orthorhombic CaTiO3: theory against experiment

### Transverse speed of sound
| source | value | notes |
|---|---|---|
| MACE-MPA-0+D3(BJ) (machine-learned potential) | 5.071 km/s | calculated |
| r²SCAN | 5.278 km/s | calculated |
| GGA-PBEsol | 5.14 km/s | calculated |
| rigid-ion Morse (force field) | 5.036 km/s | calculated |
| HSE | 5.338 km/s | calculated |
| experiment | 5.07 km/s | perovskite, isotropic aggregate |

### Static dielectric constant
| source | value | notes |
|---|---|---|
| GGA-PBEsol | 505.5 | calculated |
| experiment | 167.7 | 298 K, at 1 kHz |
| experiment | 175 | - |
| experiment | 170 | ceramic, approximate |
| experiment | 160 | ceramic, at 1 kHz |

### Debye temperature
| source | value | notes |
|---|---|---|
| HSE | 791.6 K | calculated |
| MACE-MPA-0+D3(BJ) (machine-learned potential) | 750 K | calculated |
| r²SCAN | 781 K | calculated |
| rigid-ion Morse (force field) | 744.5 K | calculated |
| GGA-PBEsol | 764.2 K | calculated |
| experiment | 750 K | - |

### Poisson's ratio
| source | value | notes |
|---|---|---|
| MACE-MPA-0+D3(BJ) (machine-learned potential) | 0.264 | calculated |
| GGA-PBEsol | 0.256 | calculated |
| HSE | 0.251 | calculated |
| rigid-ion Morse (force field) | 0.265 | calculated |
| r²SCAN | 0.25 | calculated |
| experiment | 0.25 | perovskite |

### Direct gap
| source | value | notes |
|---|---|---|
| PBE0 | 4.68 eV | calculated |
| GGA-PBEsol | 2.43 eV | calculated |
| GW (G₀W₀@r²SCAN) | 4.24 eV | calculated |
| r²SCAN | 2.83 eV | calculated |
| GLLB-SC | 4.57 eV | calculated |
| PBE+U | 2.77 eV | calculated |
| GGA-PBE | 2.41 eV | calculated |
| r²SCAN+SOC | 2.81 eV | calculated |
| WC | 2.41 eV | calculated |
| r²SCANh | 3.68 eV | calculated |
| HSE | 3.92 eV | calculated |
| mBJ | 3.39 eV | calculated |
| revTPSS | 2.54 eV | calculated |
| r²SCAN+rVV10 | 2.83 eV | calculated |
| experiment | 3.5 eV | smallest direct gap, orthorhombic perovskite, Gamma-Gamma, approximate |

### Density
| source | value | notes |
|---|---|---|
| GGA-PBEsol | 4.094 g/cm³ | calculated |
| r²SCAN | 4.05 g/cm³ | calculated |
| r²SCAN+U+rVV10 | 4.07 g/cm³ | calculated |
| GGA-PBE | 3.96 g/cm³ | calculated |
| r²SCAN+rVV10 | 4.08 g/cm³ | calculated |
| HSE06+D3 | 4.18 g/cm³ | calculated |
| PBE0 | 4.08 g/cm³ | calculated |
| HSE | 4.08 g/cm³ | calculated |
| r²SCAN+U | 4.04 g/cm³ | calculated |
| HSEsol | 4.17 g/cm³ | calculated |
| r²SCANh | 4.08 g/cm³ | calculated |
| experiment | 4.1 g/cm³ | orthorhombic |
| experiment | 3.98 g/cm³ | perovskite |
| experiment | 4.02 g/cm³ | 298 K |